First-principles data

1. beryllia in Fm3̄m: PBEsol energy relative to the wurtzite structure 431.4 meV/atom